amorphous In-Ga oxide (In:Ga = 1:2), O atom (neighbours Ga at 1.95 Å (which has 5 O), In at 2.14 Å (5 O), In at 2.23 Å (6 O)), defect-free, quenched sample 5, 1 eV broadening, energy scale calibrated to ZnO's measured peak; LAK with a full core hole on r2SCAN geometries (remark: not checked against measurements; a learned potential made the glass); peak cross-section of the O K-edge absorption (1st of 3 peaks) 0.83 Mb; peak cross-section of the O K-edge absorption (2nd of 3 peaks) 0.84 Mb; peak cross-section of the O K-edge absorption (3rd of 3 peaks) 0.34 Mb
Ru2Al3 (I4/mmm), Ag-on-Al substitution (Ag_Al), the lowest of the inequivalent sites; optB86b-vdW on r2SCAN geometries (remark: not checked against measurements); solution energy (against bulk Ag and bulk Al) 2.48 eV
ZnS (F-43m), in tension along [110], other stresses relaxed; r2SCAN; volume change (at 1% tensile strain) 0.4 %; volume change (at 2.5% tensile strain) 1.0 %; volume change (at 5% tensile strain) 1.8 %; volume change (at 7.5% tensile strain) 2.6 %; volume change (at 10% tensile strain) 3.2 %; volume change (at 12.5% tensile strain) 3.8 %
ordered Hf0.5Zr0.5O2 (Pc), complex formed by a Si-on-Hf substitution and a La-on-Hf substitution (Si_Hf–La_Hf), polar orthorhombic phase, Hf and Zr in alternate (001) planes, charge 0, spin 1/2, about C1 symmetry, nucleus: O with 1 O at 2.09 Å, 1 Hf at 2.14 Å and 2 Zr at 2.17 to 2.26 Å, with the most spin; DD-PBE0 on HSE06 geometries (remark: a lower, rearranged state exists); isotropic ¹⁷O hyperfine coupling a -69.3 MHz; axial ¹⁷O hyperfine coupling b (A∥ = a + 2b) -98.0 MHz; quadrupole coupling eQVzz/h of ¹⁷O -10.0 MHz; net spin on the atom (in its Voronoi cell) 0.616 electrons
Si dangling bond (backed by three O) with As in place of the Si near the interface of SiO2 on Si0.75Ge0.25(110) strained to Si, 4.3 Å into the amorphous SiO2 from interface 2; HSE06 (remark: one site in one model; not checked against measurements); passivation reaction energy (negative if exothermic) exchanging atoms with grey As and Si (Fermi level at mid-gap of Si0.75Ge0.25) 1.82 eV
Ta2Si (I4/mcm), free-standing 0.83 nm diameter [100] nanowire, 21 atoms per repeat, as Ta14Si7; PBEsol on rescaled r2SCAN geometries (remark: this method missed its lab check on elements' work functions); work function 3.76 eV
clean wurtzite ZnO(10-10), ordered monolayer of the phosphonic acid C12H24F3O3P (R-PO(OH)2 → RPO3H* + H*, R = 12,12,12-trifluorododecyl, H* on a surface anion); optB88-vdW on rev-vdW-DF2 geometries (remark: this kind of calculation missed its lab check; at one density or more, protons moved, so the layer isn't quite the equation's product); packing density with the lowest energy per molecule (out of 2.39, 2.98 and 3.98) 2.98 molecules/nm²
pristine Pd(111), surface Pd atom (bonded to 9 Pd, and to Si of the adsorbate; 0.1 Å above the adsorbate-free surface's top heavy atom; one of 3 alike) beside reacted SiCl4 (split into Cl3Si (on Pd) and Cl (on Pd)), coverage 0.95 per nm²; r2SCAN+rVV10 (remark: other products may be lower); shortest bond length Pd-Pd 2.72 Å; longest bond length Pd-Pd 2.81 Å; bond length Pd-Si (to the adsorbate) 2.44 Å
Mo at the [1-10]-tilt Σ11 (113) symmetric grain boundary in fcc Rh, substituting for Rh, 1.19 solute atoms per nm²; LAK + Landauer transport (remark: the same calculation in r2SCAN missed its lab check on pure metals' clean boundaries; the solute hardly binds there; the solute's site lies off the boundary plane; may not be converged); specific resistance added to the clean boundary's 0.040 fΩ m²; specific resistance 0.227 fΩ m²; mean electron reflection probability 35.0 %; Landauer conductance per area 1.546 ×10¹⁵ S/m²
alpha-Al2O3, complex formed by a Zn-on-Al substitution and a C-on-Al substitution (Zn_Al–C_Al), charge +2, spin 1, about C1 symmetry, nucleus: O with 4 Al at 1.88 to 2.05 Å, 4.48 Å from the atom with the most spin; DD-PBE0 on HSE06 geometries (remark: the sign means little, as η is near 1); quadrupole coupling eQVzz/h of ¹⁷O -0.94 MHz
4-layer stack of GaS in AbbA CaaC BccB CbbC stacking, sites lettered from the bottom, anions in capitals; LDA (remark: not checked against measurements); lattice constant (fixed at the lone layer's) 3.532 Å; electrostatic potential step (vacuum above minus below) 46.2 mV; out-of-plane 2D polarization (positive upward) 0.409 pC/m
amorphous GaZnO_x (Ga/Zn = 1/1), O atom (bonded to 2 Ga and 1 Zn; 3.05 Å from the defect) at an O vacancy holding one H (charge +1; as H on metal; the missing O was bonded to 3 Ga; nearest metals Ga at 1.9 Å, Ga at 2.4 Å, Ga at 2.8 Å, Zn at 2.9 Å and Zn at 3.4 Å); LAK on r2SCAN geometries (remark: such values missed their lab check; a learned potential made the glass); quadrupole coupling C_Q of ¹⁷O 5.57 MHz